According to AM05, neutral antisite Fe on the Co sublattice in iron cobalt silicide (FeCoSi) (P6̄2m, #189) (27-atom simulation cell, with respect to the elemental phases) (remark: doubtful: it includes the strain energy of another functional's geometry) has an energy of formation of 0.17 eV.
According to PBEsol, Cs3KSc4Te8 (Imm2) (remark: doubtful) has an electron band mass of 0.56 mₑ.
At the PBEsol level, a (112̄0)-oriented surface of CaZnPH (P6₃mc, #186) (d_slab = 4.0 Å) shows a VBM depth below vacuum of 4.56 eV.
At the r²SCAN+D3(BJ)-ATM level, a (100)-oriented surface of K₂HgSeTe (P2₁/m, #11) (d_slab = 15.9 Å) shows a γ_surf of 0.18 J/m².
At the PET-MAD-S 1.6 (machine-learned potential) level, SrSnS₂F (P4/nmm, #129) shows a Hill-averaged shear modulus GH of 25.43 GPa, a Hill-averaged Young's modulus of 66.55 GPa, a C11 of 111.8 GPa, a C12 of 38.73 GPa, a C13 of 45.05 GPa and a C33 of 60.97 GPa.
At the r²SCAN+D3(BJ)+SOC level, a neutral Ag vacancy (site 3 of 3) in Pd₃Ag₂Al intermetallic (C2/m, #12) (36-atom simulation cell, with respect to the elemental phases) (remark: doubtful: it includes the strain energy of another functional's geometry) shows an energy of formation of 1.64 eV.
According to PBEsol, a (100)-oriented surface of VCoPtPd intermetallic (I4̄m2, #119) (d_slab = 9.3 Å) (remark: doubtful) has a near-Fermi-level density of states (DOS, window half-width ≈ 0.2 eV) of 1.123 states/eV per atom, a spin polarization ratio near the Fermi energy of -51.38 % and a largest local magnetic moment (spin contribution) of 1.590 μ_B.
According to HSE06, MgBeSi₂As₄ (I4̄, #82) has a V/N of 21.0 Å3/atom.